Calculated properties

| Crystal | Symmetry | Method | Remark | Energy of mixing ΔE_mix (reference states: SnGe2Se2Te and SnGe2S2Te, both in space group P3m1) [meV atom⁻¹] |
|---|---|---|---|---|
| Ge6S2Se4Sn3Te3 | Cm, #8 | DFT-LDA | doubtful: it includes the strain energy of another functional's geometry | 2.713 |